Calculated properties

With PBEsol+D3(BJ), we obtain for hexagonal CaGaAsO (space group P63mc, No. 186) (remark: doubtful: it includes the strain energy of another functional's geometry) an E_form of -1.6 eV/atom.
Calculations on orthorhombic Ti5NbFe6 (space group Immm, No. 71) with v2-sregTM yield a DOS within ~0.4 eV of EF of 0.655 states/eV per atom, a spin polarisation near the Fermi level of 22.42 % and a maximum site-projected spin moment of 0.160 μ_B.